Calculated properties

| crystal | space group | system | method | remark | result |
|---|---|---|---|---|---|
| CsKPb2As2 | P3m1 | - | HSEsol | - | calculated Eg 0.7 eV |
| trigonal intermetallic Nb2Ti3Mo4 | P-3m1 | - | MACE-MPA-0 (machine-learned potential) | without LO-TO splitting | top zone-centre optical mode 248 1/cm |
| trigonal NbMo3S7Se | P3m1 | - | AM05 | - | density of states N(E) averaged over approximately EF ± 0.4 eV 0.206 states/eV per atom |
| In3AlP3Bi | Pm | - | PBEsol | - | formation enthalpy -0.1 eV atom⁻¹ |
| tetragonal intermetallic ZrCdMg2 | P4/mmm | - | BEEF-vdW | - | calculated Eg 0.0 eV |
| trigonal tantalum vanadium nitride TaVN2 | P-3m1 | - | PBEsol | - | formation enthalpy -1.2 eV atom⁻¹ |
| monoclinic cesium titanium selenide CsTiSe2 | C2/c | -3% biaxial strain in the (100) plane, other dimensions held | HSE06 | - | highest spin magnetic moment among all atomic sites 0.899 μB; E(ε) − E(0) 10.35 meV per atom; mean in-plane stress (negative in compression) -1.479 GPa |
| tetragonal intermetallic CaCu2Sn2 | I4/mmm | - | PET-OMat-S (machine-learned potential) | - | volume per atom 22 Å³ per atom |
| Ga3Al5P7As | R3m | -0.75% biaxial strain in the (0001) plane | HSE06 | - | cell length a 3.852 angstrom; unit cell dimension c 76.34 angstrom; crystal density 3.229 g/cc; average distance from each atom to its closest neighbor 2.363 angstrom; minimum first-shell distance around Ga 2.362 angstrom; longest Ga bond length in the first coordination shell 2.367 angstrom |
| Y4Co2Sn5 | C2/m | - | PBEsol | - | density of states N(E) averaged over approximately EF ± 0.4 eV 0.662 states/eV per atom; G_VRH 42.80 GPa; Young's modulus (Voigt–Reuss–Hill average) 109.9 GPa; νH 0.284; isotropic aggregate VP 4.451 km s⁻¹; shear sound speed (polycrystalline) 2.444 km s⁻¹ |
| trigonal In2AlNAs2 | P-3m1 | - | r2SCAN | - | crystal density 6.536 g/cc; average distance from each atom to its closest neighbor 2.518 angstrom; cell length a 3.632 angstrom; unit cell dimension c 9.350 angstrom; avg. NN distance at the N site (6 neighbors) 2.458 angstrom |
| BaCaCdP2 | Cmc21 | on the lattice of BaCaZnP2 | r2SCAN | - | electron effective mass 0.38 m₀ |
| ScTaO4 | P21212 | - | HSE06 | - | crystal density 6.865 g/cc; average distance from each atom to its closest neighbor 1.991 angstrom |
| trigonal intermetallic Co2AuCu2In | P3m1 | at 16 GPa | PBEsol | - | magnetic moment 0.3 Bohr magnetons per atom |
| orthorhombic MgSiN2 | Pna21 | - | PBEsol | - | threshold energy for strong absorption (10 per micrometer) 5.255 eV; reflectivity R(λ = 589 nm) 13.88 %; refractive index at 589 nm 2.187; k at 589 nm 0.000; refractive index at 193 nm 2.928; k at 193 nm 0.988 |
| trigonal indium gallium aluminum arsenide InGa2Al3As6 | P3m1 | -1.6% uniaxial strain along [11-20] | r2SCAN | - | hole eff. mass (directional harmonic avg.) 0.268 m₀; E(ε) − E(0) 2.213 meV per atom; uniaxial stress (tension positive) -1.857 GPa |